1. YHfB₄ (space group #191): r2SCAN cell volume per atom 11 Å3/atom
2. YZrSi₂ (space group #38): r2SCAN computed energy gap 0.0 eV
3. Ta₂CrMn (space group #225): r2SCAN CIE 1976 lightness 79, CIELAB a* 1, b* coordinate in CIELAB colour space -3, CIE 1976 a,b chroma 3
4. ScAuGe (space group #186): r2SCAN elastic constant C11 196 GPa, elastic constant C12 119 GPa, elastic constant C13 59.7 GPa, elastic constant C33 161 GPa, elastic constant C44 58.8 GPa
5. Cs₃TiF₇ (space group #127): r2SCAN m_e* (DOS) 36 m0, CB effective density of states at 300 K 5.4e+21 cm⁻³, CB1–CB2 separation 0.00 eV, effective hole mass 3.3 m0, m_h* (DOS) 16 m0, effective density of states in the valence band at 300 K 1.7e+21 cm⁻³
6. La₂RhSn₆ (space group #38): r2SCAN ratio of absorption cross-section to particle volume for a small sphere suspended in water at wavelengths of 400 to 700 nm 15 μm²/μm³, ratio of absorption cross-section to particle volume for a small sphere suspended in water at wavelengths of 700 to 1350 nm 5.8 μm²/μm³
7. ScZrCd₆ (space group #187): r2SCAN worst-axis ρ_0λ 21.9 ×10⁻¹⁶ Ω m²
8. BiScCl₆ (space group #5): r2SCAN shifted to the HSE06 gap + SOC direct optical absorption onset E_onset at 1 μm⁻¹ 4.19 eV, computed optical absorption onset relative to E_g 0.04 eV, direct optical absorption onset E_onset at 10 μm⁻¹ 4.19 eV, direct absorption coefficient at 589 nm 0.00 per μm, theoretical maximum power conversion efficiency of a 0.5 μm thick solar cell from direct absorption 0.0 %